Computed values

| compound | system | functional | remark | ΔE_sub (static, no vibrations) [kJ/mol] | estimated sublimation enthalpy ΔH_sub at 298 K (static ΔE_sub − 2RT) [kJ/mol] | change in D4 dispersion energy on sublimation (static, gas minus crystal) [kJ/mol] |
|---|---|---|---|---|---|---|
| solid Al(C9H18NO)(C7H13N)H2 (C9H18NO has SMILES CC1(C)CCCC(C)(C)N1[O-], C7H13N has SMILES C1CN2CCC1CC2) | molecular crystal, space group P21/m, Z = 2 in the primitive cell | PBE0-D4//rev-vdW-DF2 | the same calculation in rev-vdW-DF2 missed its lab check on differences between like compounds | 112.2 | 107.2 | 111.7 |